DFT results

α-quartz GeO₂, H–vacancy defect pair (Hᵢ–V_{Ge}), charge 0, spin 1/2, about C1 symmetry, nucleus: O with 1 O at 1.45 Å and 1 Ge at 1.81 Å, part of the defect, 2.93 Å from the atom with the most spin
functional: HSE06
¹⁷O HFC principal value Aii (lowest in magnitude): 0.17 MHz
intermediate-magnitude principal value of the ¹⁷O hyperfine tensor: 0.33 MHz
¹⁷O A-tensor eigenvalue of largest magnitude: -1.38 MHz
core spin-polarisation contribution to A_iso(¹⁷O): 0.04 MHz

ordered Hf₀.₅Zr₀.₅O₂ in Pc, Mn incorporated on the Hf sublattice, polar orthorhombic phase, Hf and Zr in alternate (001) planes, charge +1, spin 2, about C1 symmetry, nucleus: O with 1 Mn at 1.88 Å, 1 Hf at 2.14 Å and 2 Zr at 2.15 to 2.33 Å, 1.88 Å from the atom with the most spin
functional: HSE06
remark: a state with opposed spins is lower; the ground state is unsure
¹⁷O HFC principal value Aii (lowest in magnitude): -0.76 MHz
intermediate-magnitude principal value of the ¹⁷O hyperfine tensor: -2.50 MHz
¹⁷O A-tensor eigenvalue of largest magnitude: 7.65 MHz
core spin-polarisation contribution to A_iso(¹⁷O): -1.60 MHz

sapphire (Al₂O₃), S incorporated on the O sublattice, charge +1, spin 1/2, about C2 symmetry, nucleus: O with 4 Al at 1.87 to 2.07 Å, 2.69 Å from the atom with the most spin, mean of 2 alike
functional: HSE06
remark: this charge is never the stable one
¹⁷O HFC principal value Aii (lowest in magnitude): -11.6 MHz
intermediate-magnitude principal value of the ¹⁷O hyperfine tensor: -11.7 MHz
¹⁷O A-tensor eigenvalue of largest magnitude: -53.6 MHz
core spin-polarisation contribution to A_iso(¹⁷O): 11.4 MHz

monoclinic ZrO2 in P21/c, F on O's site next to Ga on Zr's site, charge -1, spin 1/2, on the O site with 3 Zr at a mean 2.09 Å, about C1 symmetry, nucleus: O with 1 Ga at 2.04 Å and 3 Zr at 2.13 to 2.25 Å, 2.04 Å from the atom with the most spin
functional: HSE06
remark: this charge is never the stable one
¹⁷O HFC principal value Aii (lowest in magnitude): -48.1 MHz
intermediate-magnitude principal value of the ¹⁷O hyperfine tensor: -48.4 MHz
¹⁷O A-tensor eigenvalue of largest magnitude: -59.9 MHz
core spin-polarisation contribution to A_iso(¹⁷O): 2.06 MHz

tetragonal O₃SrTi, Rh incorporated on the Ti sublattice, charge +1, spin 1, about C1 symmetry, nucleus: O with 1 Rh at 1.86 Å, 1 Ti at 2.16 Å and 2 Sr at 2.69 Å, 1.86 Å from the atom with the most spin
functional: HSE06
remark: some of the distortion may be the host's own
¹⁷O HFC principal value Aii (lowest in magnitude): 15.1 MHz
intermediate-magnitude principal value of the ¹⁷O hyperfine tensor: -25.8 MHz
¹⁷O A-tensor eigenvalue of largest magnitude: -26.9 MHz
core spin-polarisation contribution to A_iso(¹⁷O): 22.9 MHz

cubic O₃Y₂, Ge–Ge defect pair (Ge_{Y}–Ge_{Y}), charge -1, spin 1/2, on the Y site with 6 O at a mean 2.28 Å and the Y site with 6 O at a mean 2.28 Å, about C1 symmetry, nucleus: O with 1 Ge at 1.84 Å and 3 Y at 2.35 to 2.44 Å, 1.84 Å from the atom with the most spin
functional: HSE06
remark: this charge is never the stable one
¹⁷O HFC principal value Aii (lowest in magnitude): -42.4 MHz
intermediate-magnitude principal value of the ¹⁷O hyperfine tensor: -42.6 MHz
¹⁷O A-tensor eigenvalue of largest magnitude: -84.0 MHz
core spin-polarisation contribution to A_iso(¹⁷O): 10.5 MHz

polar orthorhombic HfO₂ in Pca2₁, W incorporated on the Hf sublattice, charge 0, spin 1, about C1 symmetry, nucleus: O with 1 W at 2.09 Å and 3 Hf at 2.13 to 2.25 Å, 2.09 Å from the atom with the most spin
functional: HSE06
remark: the electron may be partly the host's own
¹⁷O HFC principal value Aii (lowest in magnitude): 0.42 MHz
intermediate-magnitude principal value of the ¹⁷O hyperfine tensor: -3.66 MHz
¹⁷O A-tensor eigenvalue of largest magnitude: 6.18 MHz
core spin-polarisation contribution to A_iso(¹⁷O): 1.37 MHz

monoclinic Ga₂O₃, vacancy–Hf defect pair (V_{Ga}–Hf_{Ga}), charge 0, spin 1, on the Ga site with 4 O at a mean 1.84 Å and the Ga site with 4 O at a mean 1.84 Å, about C2h symmetry, nucleus: O with 4 Ga at 1.88 to 2.10 Å, 2.77 Å from the atom with the most spin, mean of 4 alike
functional: HSE06
¹⁷O HFC principal value Aii (lowest in magnitude): 0.39 MHz
intermediate-magnitude principal value of the ¹⁷O hyperfine tensor: 0.40 MHz
¹⁷O A-tensor eigenvalue of largest magnitude: -6.12 MHz
core spin-polarisation contribution to A_iso(¹⁷O): 1.67 MHz

rutile (O₂Ti), Mg–Mg defect pair (Mg_{Ti}–Mg_{Ti}), charge -1, spin 1/2, about C1 symmetry, nucleus: O with 3 Ti at 1.91 to 2.05 Å, 2.94 Å from the atom with the most spin
functional: HSE06
remark: this charge is never the stable one
¹⁷O HFC principal value Aii (lowest in magnitude): 0.93 MHz
intermediate-magnitude principal value of the ¹⁷O hyperfine tensor: 1.06 MHz
¹⁷O A-tensor eigenvalue of largest magnitude: -12.4 MHz
core spin-polarisation contribution to A_iso(¹⁷O): 3.57 MHz

MgO, N–Al defect pair (N_{O}–Al_{Mg}), charge +1, spin 1/2, about C2v symmetry, nucleus: O with 6 Mg at 2.08 to 2.11 Å, 3.01 Å from the atom with the most spin, mean of 2 alike
functional: HSE06
¹⁷O HFC principal value Aii (lowest in magnitude): 1.21 MHz
intermediate-magnitude principal value of the ¹⁷O hyperfine tensor: 1.55 MHz
¹⁷O A-tensor eigenvalue of largest magnitude: 1.62 MHz
core spin-polarisation contribution to A_iso(¹⁷O): -0.15 MHz

A-type La₂O₃, C incorporated on the O sublattice, charge 0, spin 1, on the O site with 6 La at a mean 2.73 Å, about C2h symmetry, nucleus: O with 4 La at 2.36 to 2.43 Å, 4.6 Å from the atom with the most spin, mean of 4 alike
functional: HSE06
¹⁷O HFC principal value Aii (lowest in magnitude): -0.10 MHz
intermediate-magnitude principal value of the ¹⁷O hyperfine tensor: -0.32 MHz
¹⁷O A-tensor eigenvalue of largest magnitude: -0.93 MHz
core spin-polarisation contribution to A_iso(¹⁷O): 0.18 MHz

α-quartz SiO2 in P3221, Ge on Si's site next to S on O's site, charge -1, spin 1/2, about C1 symmetry, nucleus: O with 2 Si at 1.61 Å, 3.42 Å from the atom with the most spin
functional: HSE06
remark: a lower, rearranged state exists
¹⁷O HFC principal value Aii (lowest in magnitude): -7.23 MHz
intermediate-magnitude principal value of the ¹⁷O hyperfine tensor: -7.26 MHz
¹⁷O A-tensor eigenvalue of largest magnitude: -9.78 MHz
core spin-polarisation contribution to A_iso(¹⁷O): 0.38 MHz

sinoite (N₂OSi₂), N–B defect pair (N_{O}–B_{Si}), charge +1, spin 1/2, about C1 symmetry, nucleus: O with 2 Si at 1.60 to 1.64 Å, 4.02 Å from the atom with the most spin
functional: HSE06
¹⁷O HFC principal value Aii (lowest in magnitude): 0.56 MHz
intermediate-magnitude principal value of the ¹⁷O hyperfine tensor: 0.70 MHz
¹⁷O A-tensor eigenvalue of largest magnitude: -3.09 MHz
core spin-polarisation contribution to A_iso(¹⁷O): 0.92 MHz

cassiterite (O₂Sn), Cd incorporated on the Sn sublattice, charge -1, spin 1/2, about C2h symmetry, nucleus: O with 2 Sn at 2.01 Å and 1 Cd at 2.16 Å, 3.05 Å from the atom with the most spin, mean of 2 alike
functional: HSE06
¹⁷O HFC principal value Aii (lowest in magnitude): -8.43 MHz
intermediate-magnitude principal value of the ¹⁷O hyperfine tensor: -9.11 MHz
¹⁷O A-tensor eigenvalue of largest magnitude: -54.0 MHz
core spin-polarisation contribution to A_iso(¹⁷O): 12.7 MHz

4H-CSi, O–Sc defect pair (Oᵢ–Sc_{Si}), 4H polytype, charge 0, spin 1/2, on the quasi-cubic site of Si, about Cs symmetry, nucleus: O with 1 C at 1.36 Å, 1 Si at 1.66 Å and 1 Sc at 2.03 Å, part of the defect, 1.36 Å from the atom with the most spin
functional: HSE06
¹⁷O HFC principal value Aii (lowest in magnitude): 0.81 MHz
intermediate-magnitude principal value of the ¹⁷O hyperfine tensor: 2.00 MHz
¹⁷O A-tensor eigenvalue of largest magnitude: -38.2 MHz
core spin-polarisation contribution to A_iso(¹⁷O): 8.91 MHz